Computed values

Compound  Symmetry  Functional  Computed minimum direct energy gap [eV]
Ra4Al2O7  P21/c  HSE06  4.65